Computed values

When N on Se's site in Cs3B6H12Se4Br (P63mc) (site 6c at 0.23 0.77 0.6, in equilibrium with the phases into which the crystal would decompose) is calculated with r²SCAN with HSE06 band edges, the midgap formation energy is 1.77 eV. When N substituting for S (N_S) in sodium copper zirconium sulfide Na₂Cu₂ZrS₄ (C2/m) (Wyckoff 4i, x = 0.49, y = 0, z = 0.25, growth conditions giving the defect its lowest formation energy) is calculated with r²SCAN with HSE06 band edges (remark: further charges may be stable), the charge-state -1 formation energy (E_F at the VB maximum) is 2.31 eV. When a disordered solid solution of As₂Te₁.₁₁₁Se₁.₈₈₉ (C2/m) is calculated with r²SCAN+rVV10, the mixing enthalpy is 7.3 meV/atom, the alloy interaction parameter is 0.052 eV per shared site, the density is 5.56 g/cm^3 and the relative excess volume V^E/V_Vegard is 1.3 %. When interstitial H in wurtzite InSb (P63mc) (in the growth that favours it most) is calculated with r²SCAN+rVV10 with HSE06 band edges, the midgap formation energy is 1.76 eV.